HSE06 on r²SCAN+rVV10 geometries run on layer-ordered aluminum-substituted ZrO₂ in the polar oIII phase (Pca2_1, 12.5 cat.% dopant filling consecutive cation planes in turn normal to a, compensated by V_O on 3.12% of the O sublattice), stress-free, Zr28Al4O62 cell, uniform polarization reversal through the tetragonal structure (remark: not checked against measurements; the polar phase is strongly distorted; the reversed state isn't stable) finished: barrier to reach the tetragonal phase = 1.2 meV per formula unit
r²SCAN+rVV10 run on polar orthorhombic ZrO₂ (space group Pca2_1) with 9.38% of the cations replaced by La and 9.38% by V, stress-free, one quasi-random Zr26La3V3O64 cell, uniform polarization reversal through the tetragonal structure (remark: not checked against measurements; the polar phase is strongly distorted; the tetragonal structure is distorted; the reversed state isn't stable) finished: barrier to reach the tetragonal phase = 15.0 meV per formula unit